Simulation summary

Task: estimate the HSE06 hybrid DFT result for a (101)-oriented tetragonal SrAgTeF surface (space group P4/nmm) (Te termination above AgF, from the bulk band edges).
Answer: electron affinity 3.25 eV

Q: What does r2SCAN with HSE06 band edges give for a substitutional La impurity at the Sr site in monoclinic SrCuInS₃ (strontium copper indium sulfide) (space group P2₁/m) (remark: further charges may be stable)?
A: The unpaired-electron count n_unp at a net charge of +1 is 0.00 and the unpaired-electron count n_unp at a net charge of 0 is 1.

Q: What does DD-RSH-CAM give for a substitutional Al impurity at the Zr site in trigonal caesium hexafluorozirconate (space group P-3m1) (remark: further charges may be stable)?
A: The trap level Et − Ev (0/+) is 2.16 eV, the trap depth Ec − Et (0/+) is 11.14 eV, the trap level Et − Ev (-/0) is 5.08 eV and the trap depth Ec − Et (-/0) is 8.22 eV.

Q: What does r2SCAN+rVV10 give for a (010)-oriented triclinic Rb₂AgAsS₄ surface (space group P-1) (Rb termination above S, from the bulk band edges)?
A: The electron affinity is 2.26 eV.